DFT results

Within RPBE, V(Zr)-H(i) in zirconium trialuminide (space group I4/mmm, #139) (D0_23 structure) (remark: not checked against measurements) is found to have a formation energy relative to that of H's most stable site (extreme Al-rich limit, where a native defect costs no energy) of 0.00 eV, a formation energy relative to that of H's most stable site (extreme Zr-rich limit, where a native defect costs no energy) of 2.37 eV and a formation energy relative to that of H's most stable site (chemical potentials midway between their two extremes) of 1.14 eV.